At the GGA-PBEsol level, SnHfSi$_{2}$O$_{8}$ (space group Imm2, No. 44) (+0.8% biaxial strain in the (001) plane) shows a m$_{e}$* of 0.33 m_0.
According to PBE+U, Cu$_{2}$InScO$_{4}$ (copper indium scandium oxide) (space group P312, No. 149) has a m$_{e}$* of 0.53 m_0.
According to r²SCAN, rocksalt cesium hydride (space group Fm-3m, No. 225) has a m$_{e}$* of 0.47 m_0.
At the GGA-PBE level, HfTiO4 (space group I-4m2) (+1.5% shear strain between [110] and [001]) (remark: doubtful: the cells may differ in a second way, such as a distortion that only some of them made, so their differences needn't come from the stated change) shows a m$_{e}$* of 1.00 m_0.
At the GFN1-xTB (tight binding) level, AlB$_{7}$N$_{8}$ (space group Cmm2, No. 35) (-0.5% uniaxial strain along [100]) (remark: doubtful) shows a m$_{e}$* of 1.20 m_0.
According to GGA-PBEsol, ordered Mg$_{0.625}$Cd$_{0.375}$S (space group Cmm2, No. 35) has a m$_{e}$* of 0.22 m_0.
At the GGA-PBE level, InGaO$_{3}$ (indium gallium oxide) (space group Cm, No. 8) (+0.75% shear strain between [010] and [100]) shows a m$_{e}$* of 0.16 m_0.
According to GGA-PBEsol, lanthanum lutetium oxide (LaLuO$_{3}$) (space group R-3c, No. 167) (remark: doubtful) has a m$_{e}$* of 0.62 m_0.
According to PW91, NaI (space group Pm-3m) has a m$_{e}$* of 0.25 m_0.
According to WC, ScPb$_{2}$NbO$_{6}$ (scandium lead niobium oxide) (space group Amm2, No. 38) (-1.5% biaxial strain in the (001) plane) has a m$_{e}$* of 0.97 m_0.
According to GGA-PBE, MgZn$_{5}$S$_{6}$ (magnesium zinc sulfide) (space group Cm, No. 8) (at 6 GPa) has a m$_{e}$* of 0.20 m_0.
At the GGA-PBEsol level, Sr$_{2}$HfTiO$_{6}$ (strontium hafnium titanium oxide) (space group Fm-3m, No. 225) shows a m$_{e}$* of 0.59 m_0.
At the GFN1-xTB (tight binding) level, W$_{3}$MoS$_{3}$Se$_{5}$ (space group P3m1, No. 156) (-3.6% biaxial strain in the (0001) plane) shows a m$_{e}$* of 0.75 m_0.
According to GLLB-SC, hafnium oxide (HfO$_{2}$) (space group C2/m, No. 12) (+1.6% biaxial strain in the (100) plane, other dimensions held) has a m$_{e}$* of 2.19 m_0.
According to GGA-PBEsol, Al8P7As (space group Pmm2) (+2% uniaxial strain along [010]) has a m$_{e}$* of 0.33 m_0.
At the GGA-PBEsol level, BaPTe3 (space group P21/c) shows a m$_{e}$* of 0.47 m_0.
At the LDA level, In$_{2}$GaAlN$_{4}$ (indium gallium aluminum nitride) (space group Pm, No. 6) shows a m$_{e}$* of 0.11 m_0.
According to GGA-PBE, AuLi$_{2}$AsO$_{4}$ (space group P-42m, No. 111) has a m$_{e}$* of 0.36 m_0.
At the PBE+D3(BJ) level, ordered Sb$_{2}$S$_{1.5}$Se$_{1.5}$ (space group Pm, No. 6) (+1% uniaxial strain along [010]) shows a m$_{e}$* of 0.46 m_0.
According to vdW-DF-C09, CdCl2-type nickel chloride (space group R-3m, No. 166) (-2% biaxial strain in the (0001) plane) (remark: doubtful) has a m$_{e}$* of 1.42 m_0.
At the PW91 level, ScGaAl$_{2}$N$_{4}$ (scandium gallium aluminum nitride) (space group P3m1, No. 156) shows a m$_{e}$* of 0.95 m_0.
In experiments on unstrained AlAs (F-43m), the electron mass is 0.34 m_e (300 K, density-of-states, per valley). At the r²SCAN level, zincblende aluminum arsenide (space group F-43m, No. 216) (+1.6% biaxial strain in the (110) plane, other dimensions held) (remark: doubtful) shows a m$_{e}$* of 0.32 m_0.
According to r²SCAN, a sheet of In4Se3S (+2.4% biaxial strain in its plane) has a m$_{e}$* of 0.20 m_0.
According to SCAN, germanium disulfide (GeS$_{2}$) (space group Ibam, No. 72) (+2.4% biaxial strain in the (001) plane) has a m$_{e}$* of 0.70 m_0.